Calculations on the reaction Al* + F* + SiI4(g) → AlI* + SiFI3(g) at a top Al atom (originally bonded to 5 F) on α-AlF₃(011̄2), five-coordinated site (cell area 1.92 nm²) with r2SCAN+rVV10 (remark: not checked against measurements; a state may be metastable) yield an energy of reaction for ligand uptake of 0.48 eV.

With HSE06-D3(BJ)//r2SCAN+rVV10, we obtain for the reaction Hf(acac)3* + F* + Sn(acac)2(g) → Hf(acac)4* + SnF(acac)(g) at a top Hf atom (originally bonded to already come out onto the surface, 6.3 Å from its site, and has 6 F) on m-HfO₂(1̄11) fluorinated to 18.3 F per nm² (after surface restructuring, in a cell of 1.31 nm²) (remark: not checked against measurements; a state may be metastable; crowded by its periodic images; the surface has many rebuilt forms, and lower ones may exist; the surface is metastable, as it has a lower form) an energy of reaction for ligand uptake of 0.48 eV.

Calculations on the reaction Hf* + F* + HCl(g) → HfCl* + HF(g) at a top Hf atom (originally bonded to 5 F and 1 O) on amorphous HfO2 with 6.7 F per nm² (1.19 nm² cell) with ωB97M-V//r2SCAN+rVV10 (remark: not checked against measurements; one patch of a glass that a learned potential made; the surface is metastable, as it has a lower form) yield an energy of reaction for ligand uptake of 0.13 eV.

Calculations on the reaction AlH2* + F* + SiH4(g) → AlH3* + SiH3F(g) at a top Al atom (originally bonded to 3 O and 3 F) on α-Al₂O₃(0001) slab with a fluorinated surface holding 15.3 F per nm² (cell area 1.37 nm²) with r2SCAN+rVV10 (remark: not checked against measurements) yield an energy of reaction for ligand uptake of 1.05 eV.

With r2SCAN+rVV10, we obtain for the reaction HfH2* + F* + H2(g) → HfH3* + HF(g) at a top Hf atom (originally bonded to 6 F) on HfF₄ (100) surface (cell area 1.52 nm²) (remark: not checked against measurements) an energy of reaction for ligand uptake of 2.26 eV.

With RPBE//r2SCAN+rVV10, we obtain for the reaction Zr* + F* + Zn(C2H5)2(g) → Zr(C2H5)* + ZnF(C2H5)(g) at a top Zr atom (originally bonded to 6 F) on β-ZrF4(-111) (1.80 nm² cell) (remark: not checked against measurements) an energy of reaction for ligand uptake of 1.35 eV.

Calculations on the reaction Ga(acnac)2* + Hacnac(g) → Ga(acnac)3* + H* (on O) (acnac = 4-iminopent-2-en-2-olate) at a top Ga atom (originally bonded to 3 O) on bare β-Ga2O3(010) (1.37 nm² cell) with ωB97M-V//r2SCAN+rVV10 (remark: not checked against measurements; a state may be metastable; crowded by its periodic images; the surface is metastable, as it has a lower form) yield an energy of reaction for ligand uptake of -1.26 eV.

Calculations on the reaction Zn* + N2H4(g) → Zn(N2H4)* at a top Zn atom (originally bonded to 4 F and 1 O) on fluorinated ZnO(101̄0) in the wurtzite structure, 11.9×10¹⁴ F/cm² (cell area 1.34 nm²) with ωB97M-V//r2SCAN+rVV10 (remark: not checked against measurements; the surface is metastable, as it has a lower form) yield an energy of reaction for ligand uptake of -1.46 eV.

With HSE06-D3(BJ)//r2SCAN+rVV10, we obtain for the reaction Hf* + F* + iPrOH(g) → Hf(OiPr)* + HF(g) at a top Hf atom (originally bonded to 6 F) on HfF₄ (100) surface (cell area 1.52 nm²) (remark: not checked against measurements) an energy of reaction for ligand uptake of -0.24 eV.

With r2SCAN+rVV10, we obtain for the reaction Mg* + Cl* + HCOOH(g) → Mg(HCOO)* + HCl(g) at a top Mg atom (originally bonded to 5 Cl) on MgCl₂ (101̄4) surface (cell area 1.56 nm²) (remark: not checked against measurements) an energy of reaction for ligand uptake of -0.17 eV.

With ωB97M-V//r2SCAN+rVV10, we obtain for the reaction La* + F* + CH3SH(g) → La(SCH3)* + HF(g) at a top La atom (originally bonded to 9 F) on LaF3(0001) (1.33 nm² cell) (remark: not checked against measurements) an energy of reaction for ligand uptake of 0.64 eV.

With r2SCAN+rVV10, we obtain for the reaction Ga(CH3)* + F* + CH4(g) → Ga(CH3)2* + HF(g) at the added Ga atom (originally bonded to 6 F) on GaF₃(011̄2) with a single GaF₃ unit added (cell area 2.01 nm²) (remark: not checked against measurements; a state may be metastable) an energy of reaction for ligand uptake of 1.34 eV.